Calculated properties

1. SrAlGe (P-6m2), (11-20) slab, 10.8 Å thin film: DFT (PBE) surface energy per unit area 0.8 J/m^2
2. beta-Sn3N4, (0001) slab, 8.7 Å thin film: DFT (r2SCAN) surface energy per unit area 1.8 J/m^2